Simulation summary

1. Sc6GaBi [P4/mmm]: r2SCAN+rVV10 volume per atom 22.4 Å^3/atom
2. Lu3Zr4O12 [R3]: r2SCAN meta-GGA volume per atom 12.5 Å^3/atom